First-principles data

MgMo2O4 in #227
functional: r2SCANh
calculated electronic band gap: 2.49 eV

CCdTi2 MAX phase
functional: r2SCAN
total magnetic moment per atom: 0.00 μB per atom

MnO8Sn2Sr2 in #12
functional: r2SCAN+U
maximum magnetic moment on an individual atom: 2.68 μB
saturation magnetisation μ_0M_s: 0.00 T
energy advantage of parallel spin alignment over the best alternative arrangement: -5 meV per magnetic atom

MnS6Ti2 in #164
functional: HSE06
calculated minimum direct energy gap: 1.11 eV

tau-AlMn in #123
functional: r2SCAN
maximum magnetic moment on an individual atom: 3.16 μB
saturation magnetisation μ_0M_s: 0.00 T
absolute spin polarisation at the Fermi level: 0.00 %
energy advantage of parallel spin alignment over the best alternative arrangement: -47 meV per magnetic atom
measured: AlMn (phase not stated): saturation magnetisation 0.73 T; AlMn (τ, P4/mmm): ordered moment 1.94 μB (for Mn)

CrNbO4 in #109
functional: r2SCAN
formation energy: -2.71 eV per atom

CeGeTi in #129
functional: r2SCAN
maximum magnetic moment on an individual atom: 1.10 μB
saturation magnetisation μ_0M_s: 0.43 T
absolute spin polarisation at the Fermi level: 29 %
energy advantage of parallel spin alignment over the best alternative arrangement: 13 meV per magnetic atom

ZnMnTi2O6 in R-3
functional: r2SCAN+U
atomic volume: 10.6 Å3/atom

Co2O10P3 in #2
functional: r2SCAN+U+rVV10
remark: not an altermagnet
current spin polarization along the optimal direction: 0.00 %
largest altermagnetic band splitting: 0.00 eV
average altermagnetic (AM) splitting of opposite-spin bands: 0.000 eV

Ba2H10Mg3 in #12
functional: r2SCAN
formation energy: -0.47 eV per atom

AuBaNSr(10-17) surface in #160
functional: r2SCAN
E_surf: 0.48 J/m²

beta-H2O4U
functional: r2SCAN+rVV10
bulk modulus K: 41 GPa